compound  system  theory  remark  result
freestanding ZrO2 membrane with (011) faces and 8 cation layers, derived from the polar oIII polymorph (Pca2_1)  polar axis along c, under -1.5% biaxial strain, clean surfaces  r2SCAN+rVV10  not checked against measurements; includes the effect of the field from its faces' net charge; it may have no barrier to the lower form; only metastable  excess energy per surface area (mean of both faces, relative to the equally strained crystal) 2.099 J/m²; energy relative to the bulk monoclinic (P21/c) phase without strain 653.8 meV per cation; energy above the lowest structure found for this film 164 meV per cation
a free-standing (101) film of 8 cation layers cut from polar orthorhombic (Pca21) Hf0.5Zr0.5O2  polar axis c, Hf and Zr in alternate planes, with 1 × (3 O replaced by 2 N) on each face per 37 Å² cell, faces named by its polarization as cut  LDA on r2SCAN+rVV10 geometries  not checked against measurements; the film left that phase as it relaxed, and what it became depends on the search  excess energy per surface area (mean of both faces, relative to the crystal and free NH3 and H2O at 0 K) 3.896 J/m²; energy relative to the bulk monoclinic (P21/c) phase and free NH3 and H2O at 0 K 1162.0 meV per cation; vacuum level at the polarization's positive face minus that at its negative face 0.06 eV